Calculated properties

The (10-10) surface of Mg2CdO3 (P-3m1) (5.4 Å film) was studied in PBE+D3, where its valence band maximum below the vacuum level equals 2.77 eV.
The (010) surface of Cd3SSeTe (#44) (8.8 Å film) was studied in PBE+D3, where its valence band maximum below the vacuum level equals 5.43 eV.
The (11-20) surface of InGaS3 (R3c) (6.4 Å film) was studied in PBE0@PBE, where its valence band maximum below the vacuum level equals 7.24 eV.
Within rev-vdW-DF2, the (100) surface of HfO2 (P42/nmc) (3.6 Å film) is found to have a valence band maximum below the vacuum level of 6.44 eV.
A sheet of SnBiSbTe4 (R3m) (2 layers) was studied in optB88-vdW (remark: doubtful), where its valence band maximum below the vacuum level equals 4.81 eV.
An isolated sheet of AsSi was studied in HSE06@PBE, where its valence band maximum below the vacuum level equals 5.81 eV.
Within PBE, the (110) surface of ferroelectric NNaO2 (9.1 Å film) is found to have a valence band maximum below the vacuum level of 5.72 eV.
Within HSE06, an isolated sheet of BiSbSeTe2 (#160) (1 layer) (remark: doubtful) is found to have a valence band maximum below the vacuum level of 5.48 eV.